Calculated properties

compound	symmetry	case	theory	remark	result
Na2CdSnTe4	I-42m	(100) facet, 8.2 Å thick film	LDA	doubtful: it includes the strain energy of another functional's geometry	E_surf 0.3 J/m²
GaB5Sb5As	Cm	-	r2SCAN	-	average volume per atom 19 Å^3/atom
SnSiO4	P-42_1m	(100) facet, 4.5 Å thick film	HSE06@PBE	-	E_vac − E_CBM 5.0 eV
antimonselite (Sb2Se3)	-	2D sheet, 2-layer	rev-vdW-DF2	-	⟨dNN⟩ 2.686 Å; height difference Δz between the highest and lowest atoms 11.34 Å; mean layer spacing 6.050 Å
Ta2NbN3	P-62m	Sb_Nb, 1-in-6 replacement	PBE	-	electronic DOS in a window of about ±0.4 eV centered on the Fermi energy 0.141 states/eV per atom
AuCdSn2	P-3m1	(10-10) surface, 15.6 Å film	PBEsol	-	E_surf 0.6 J/m²
Zn3SO2	Cmc2_1	(110) facet, 15.3 Å thick film	HSE06@PBE	-	calculated band gap 3.1 eV
Al2TeSe	R3m	Al_i (q = 0), 52-atom host supercell, chemical potentials taken from the elemental phases	LDA	doubtful: it includes the strain energy of another functional's geometry	defect formation enthalpy ΔHf 1.7 eV
CoNiSi4	Fddd	Vac_Co (q = 0), calculated in a cell of 24 atoms	PBE	-	electronic DOS in a window of about ±0.4 eV centered on the Fermi energy 0.261 states/eV per atom
half-Heusler YPtBi	-	Sb_Bi, 1-in-8 replacement	PBEsol	-	calculated gap between the highest occupied and lowest unoccupied levels 0.000 eV
Ag3Pt	Pm-3m	-	PBE	doubtful: it includes the strain energy of another functional's geometry	E_form 0.0 eV/atom
Pd4AsP3Br4	P1	-	PBEsol	doubtful: it includes the strain energy of another functional's geometry	E_form -0.2 eV/atom
Na3PS4	-	film with its surfaces parallel to the (001) planes, roughly 14 angstroms thick, using the ordered phase's crystallographic axes	WC	-	IP 5.7 eV
WMoPt2	Pmm2	Cr_Mo, 1-in-8 replacement	PET-OMat-S (machine-learned potential)	-	substitutional energy 0.4 eV
chalcopyrite CdSnAs2	I-42d	-	r2SCAN	-	average volume per atom 28 Å^3/atom
Sn5SiGe6	P3m1	As_Ge (site 5 of 6), doped with 5.56% arsenic	HSEsol	doubtful: the moment doesn't fit the electron count, so bands are partly filled on this k-mesh	calculated gap between the highest occupied and lowest unoccupied levels 0.000 eV; total spin moment ms of the cell 0.504 μ_B; largest atomic spin magnetic moment 0.028 μ_B